DFT results

| Crystal | Functional | Length of the Hf-F bond to the dissociating ligand before dissociation [Å] | Σ(Wiberg-Mayer bond orders) to the leaving ligand | Reciprocal of the compliance constant of the bond that breaks [N/m] | Q_Bader(L), L = leaving ligand, reactant geometry [e] | Vertical bond dissociation energy, electronic energy only [kJ/mol] |
|---|---|---|---|---|---|---|
| the gas-phase reaction HfF3 → HfF2 + F | PBE0-D3(BJ) | 1.890 | 0.85 | 423 | -0.73 | 659 |
| gas-phase reaction HfF(OMe)3 → Hf(OMe)3 + F | PBE0-D3(BJ) | 1.920 | 0.76 | 374 | -0.74 | 671 |